DFT results

Cu4 Hf1 Zn4 (1 0 0) (space group I4/mmm), 12.6 Å thin film
functional: HSE06 hybrid DFT
remark: doubtful: it includes the strain energy of another functional's geometry
specific surface energy: 1.44 J/m²

C1 Mn2 Zn1 (101̄0) (space group P6₃/mmc), 9.7 Å thin film
functional: r2SCAN meta-GGA
specific surface energy: 2.07 J/m²